Simulation summary

[rev-vdW-DF2] Bi2O3 (Fd-3m, #227): min. optical phonon freq. at Γ (imag. as negative) = 34.20 cm-1